First-principles data

zincblende BP (space group F-43m), sodium replacing boron (Na_B) by DD-RSH-CAM (remark: a charge may not be stable) → (+2/+1) charge transition level above the VBM 0.10 eV, (+2/+1) charge transition level below the CBM 1.85 eV, (−1/−2) charge transition level above the VBM 1.80 eV, (−1/−2) charge transition level below the CBM 0.15 eV
a-SiO2 (4.1 OH/nm²), reaction O-H* + Hf(NMe2)4 → O-Hf(NMe2)3* + HNMe2 (Hf(NMe2)4 = tetrakis(dimethylamido)hafnium) at a full inhibitor layer of trimethoxy(propyl)silane (bound by Si(nPr)(OMe)3 + H* → SiC5H13O2* + CH4O; 2.8 per nm²), less one molecule per cell,, 1.45 nm² supercell, gas pressure 10 Pa by transition-state theory on HSE06-D3(BJ)//r2SCAN+rVV10 (remark: not checked against measurements; one patch of a glass that a learned potential made; the slab has a lower form; with estimated vibrations) → Arrhenius activation energy for reaction from the adsorbed state (250 °C) 0.07 eV, log10 of the forward rate constant from the adsorbed state (s⁻¹) at 250 °C 10.3, log k_b (base 10, backward reaction, s⁻¹) at 250 °C 3.4, Arrhenius activation energy of the gaseous product's desorption step, 250 °C 0.56 eV, log10 of the desorption rate constant of the gaseous product in s⁻¹ at 250 °C 10.4, log10 of the reaction probability at 250 °C -1.5
second transition state in the aqueous cleavage of the Si-Cl bond of SiH3-Cl by water, 3 further explicit waters, in pure water, associative path; at this point: Si-Cl breaks and H transfer by ωB97M-V/SMD//B3LYP-D4 → Wiberg bond order (WBO) of the silicon–chlorine bond to the leaving group 0.33, IAO partial charge of the central Si 0.92 e, IAO charge q(Cl) of the leaving atom -0.70 e
F/H-terminated AlN(10-10) (one F per surface Al, one H per surface N), etch step *AlF + *N + HF(g) + H2O(g) → *AlF-F + *N-H + H2O(g) (HF splitting its H-F bond over AlF and N, with H2O as the proton's relay), 0.93 nm² slab model by r2SCAN+rVV10 (remark: not checked against measurements; a better way to the gas may need less) → effective activation energy E_a,eff (largest rise from any state to any subsequent state, desorption included) 2.63 eV